First-principles data

Calculations on Mg2PdAu6 in C2/m with GGA-PBEsol yield a bulk modulus of 141 GPa.